DFT results

r²SCAN+D3(BJ)-ATM run on Hf4S2Se8Zr (#156), neutral selenium monovacancy (V_Se) (site 6 of 8), supercell size: 45 atoms (remark: doubtful) finished: total spin moment m_s of the cell = 0.201 Bohr magnetons, largest atomic spin magnetic moment = 0.025 Bohr magnetons
HSE06 hybrid DFT run on Ca3Cu8Ga3 (#2), neutral copper-on-gallium antisite (Cu_Ga) (4-fold site), 28-site supercell, all Δμ = 0 relative to the elemental phases (remark: doubtful: it includes the strain energy of another functional's geometry) finished: energy of formation = 0.64 eV